{"formula": "SnNiRhMn", "sg": "F-43m", "case": "under 10 GPa pressure", "xc": "PBEsol", "electronic density of states near the Fermi level (within about 0.2 eV) [states/eV per atom]": 0.712, "Fermi velocity averaged over the Fermi surface [10⁵ m/s]": 4.092, "electron spin polarization in an energy window around EF [%]": -31.42, "maximum spin magnetic moment on a single atom [Bohr magnetons]": 3.500}
{"formula": "FeRuSr2O6", "sg": "P4/mmm", "xc": "PBEsol", "electronic density of states near the Fermi level (within about 0.2 eV) [states/eV per atom]": 0.445, "maximum spin magnetic moment on a single atom [Bohr magnetons]": 2.804}
{"formula": "TiHfSiGe", "sg": "Pmmm", "xc": "PBE", "electronic density of states near the Fermi level (within about 0.2 eV) [states/eV per atom]": 0.519}
{"formula": "Li2PbNBi", "sg": "P4mm", "xc": "vdW-DF-cx", "electronic density of states near the Fermi level (within about 0.2 eV) [states/eV per atom]": 0.119}
{"formula": "ZnNiTi2", "sg": "P4/mmm", "xc": "PBE", "electronic density of states near the Fermi level (within about 0.2 eV) [states/eV per atom]": 1.303, "Fermi velocity averaged over the Fermi surface [10⁵ m/s]": 1.934}
{"formula": "rock-salt ScN", "sg": "Fm-3m", "xc": "PBE", "electronic density of states near the Fermi level (within about 0.2 eV) [states/eV per atom]": 0.022, "GH [GPa]": 155.8, "Hill Young's modulus EH [GPa]": 370.9, "elastic constant C11 [GPa]": 389.3, "elastic constant C12 [GPa]": 105.0, "elastic constant C44 [GPa]": 165.5}
{"formula": "SnPtAu2O4", "sg": "P-3m1", "xc": "WC", "electronic density of states near the Fermi level (within about 0.2 eV) [states/eV per atom]": 0.344}
{"formula": "CuAl", "sg": "R-3m", "case": "-2% (0001) biaxial strain", "xc": "optB88-vdW", "electronic density of states near the Fermi level (within about 0.2 eV) [states/eV per atom]": 0.324, "Fermi velocity averaged over the Fermi surface [10⁵ m/s]": 9.228, "ΔE vs. the undeformed cell [meV atom⁻¹]": 6.201, "average in-plane stress (tensile positive) [GPa]": -3.965}
{"formula": "CaGe2", "sg": "P6/mmm", "xc": "PBEsol", "electronic density of states near the Fermi level (within about 0.2 eV) [states/eV per atom]": 0.387, "Fermi velocity averaged over the Fermi surface [10⁵ m/s]": 8.028, "ΔE relative to P63mc [meV atom⁻¹]": 97.19}
{"formula": "NiAl3", "sg": "I4/mmm", "xc": "WC", "electronic density of states near the Fermi level (within about 0.2 eV) [states/eV per atom]": 0.497, "Fermi velocity averaged over the Fermi surface [10⁵ m/s]": 6.775}
{"formula": "BaCaMn2O6", "sg": "P4/mmm", "xc": "PBE", "remark": "not the ground state; doubtful", "electronic density of states near the Fermi level (within about 0.2 eV) [states/eV per atom]": 0.264, "electron spin polarization in an energy window around EF [%]": 93.91}
{"formula": "MoGeSi", "sg": "I4mm", "case": "+2% biaxial strain in (001), no Poisson relaxation", "xc": "PBEsol", "remark": "doubtful", "electronic density of states near the Fermi level (within about 0.2 eV) [states/eV per atom]": 0.122}